Computed values

ordered Sc₀.₇₅In₀.₂₅N (space group No. 123) was studied in PW91 (remark: without LO-TO splitting), where its highest optical phonon frequency at Γ equals 603 1/cm.